DFT results

Task: estimate the PBEsol ΔSCF on r²SCAN+rVV10 geometries result for a surface Ni atom (bonded to 9 Ni, and to Co of the adsorbate; 0.1 Å below the adsorbate-free surface's top heavy atom) beside the adsorbed product of the step CoCp(CO)2 → Co(C5H5)(CO)* + CO* on bare Ni(111) surface (at a coverage of 1.20/nm²) (remark: its lab check passed, but had no case like this; its calibration, in a metal, may not carry over; the product may have lower forms; about the mean of a spin-split line).
Answer: binding energy of the Ni 2p3/2 photoemission line (zero at the Fermi level, calibrated using one measured line) 852.10 eV